According to HISS, O on N's site next to a vacancy of N in β-Si3N4 in P63/m (on the N site with 3 Si neighbours at a mean 1.73 Å and the N site with 3 Si neighbours at a mean 1.74 Å, net spin 1 μB at charge +1 and 0 μB at charge 0) (remark: one charge is never the lowest (negative U); such barriers missed their lab check, and real ones can be far lower) has a ΔE_b for e⁻ capture (Marcus), initial charge state +1 of 2.36 eV, a classical activation energy for hole capture at charge 0, from the CC diagram of 0.33 eV and a Marcus hole-capture barrier, q = 0 of 0.23 eV.
According to DD-r2SCAN, a gold substitutional on zinc in zinc-blende ZnS in F-43m (spin-polarized, total moment 1 μB at charge state 0 and 0 μB at charge state -1) (remark: such barriers missed their lab check, and real ones can be far lower) has a Marcus hole-capture barrier, q = -1 of 0.65 eV.
According to DD-r2SCAN, a defect pair of an interstitial fluorine atom and a calcium substitutional on hafnium in monoclinic HfO2 in P2_1/c (spin-polarized, total moment 0 μB at charge state -1 and 1 μB at charge state -2) (remark: the same atoms are lower as another defect; a lower electronic state was found; it has rearranged away from the named sites; one charge is never the lowest (negative U); the host also self-traps holes; from an extrapolated curve; such barriers missed their lab check, and real ones can be far lower) has a Marcus hole-capture barrier, q = -2 of 0.03 eV.
According to r2SCAN meta-GGA, a defect pair of a gallium-site vacancy and a silicon substitutional on arsenic in ZB GaAs (spin-polarized, total moment 0 μB at charge state 0 and 1 μB at charge state -1) (remark: it has rearranged away from the named sites; the same atoms are lower as another defect; one charge is never the lowest (negative U); one vibration describes it poorly; from an extrapolated curve; such barriers missed their lab check, and real ones can be far lower) has a ΔE_b for e⁻ capture (Marcus), initial charge state 0 of 0.01 eV and a Marcus hole-capture barrier, q = -1 of 0.04 eV.
At the r2SCAN meta-GGA level, a phosphorus substitutional on oxygen in β-Ga2O3 in C2/m (at the O site with 3 Ga neighbors (average distance 1.91 Å), spin moment 0 μB in the +3 charge state and 1 μB in the +2 charge state, with the +3 charge state in a metastable structure) (remark: it has rearranged away from the named sites; one charge is never the lowest (negative U); from an extrapolated curve; such barriers missed their lab check, and real ones can be far lower) shows a ΔE_b for e⁻ capture (Marcus), initial charge state +3 of 0.09 eV.
According to HISS, Bi on La's site in hexagonal La2O3 in P-3m1 (net spin 1 μB at charge -1 and 0 μB at charge -2) (remark: one charge is never the lowest (negative U); the same atoms are lower as another defect; the host also self-traps holes; such barriers missed their lab check, and real ones can be far lower) has a Marcus hole-capture barrier, q = -2 of 1.81 eV.
According to HISS, a germanium divacancy in zinc-blende SiGe in F-43m (ordered compound, not a random alloy, M_tot(q = -1) = 1 μB, M_tot(q = -2) = 0 μB) (remark: the same atoms are lower as another defect; other motions may carry the capture; the carrier moves to other atoms on the way, and a lower barrier may exist; such barriers missed their lab check, and real ones can be far lower) has a Marcus hole-capture barrier, q = -2 of 0.38 eV.
At the DD-r2SCAN level, a rhodium substitutional on hafnium in HfZrO4 in Pc (total spin moment of 0 μB in the -3 charge state and 1 μB in the -4 charge state, with a metastable structure in the -3 charge state) (remark: it has rearranged away from the named sites; a lower electronic state was found; one charge is never the lowest (negative U); the host also self-traps holes; such barriers missed their lab check, and real ones can be far lower) shows a Marcus hole-capture barrier, q = -4 of 2.01 eV.